{"formula": "Rb2TeO4", "sg": "I4/mmm", "xc": "PBEsol", "hole mass (harmonic mean over directions) [m_e]": 2.274, "shear modulus (Hill average) [GPa]": 35.60, "Young's modulus (Hill average) [GPa]": 88.89, "elastic constant C11 [GPa]": 181.4, "elastic constant C12 [GPa]": 26.86}
{"formula": "ZrWGe", "sg": "P-62m, No. 189", "xc": "r2SCAN", "density [g/cm³]": 11.06, "mean distance to the nearest neighbour [Å]": 2.673, "lattice constant a [Å]": 7.141, "lattice constant c [Å]": 3.547, "mean distance from the Zr site to its 13 nearest neighbours [Å]": 3.039}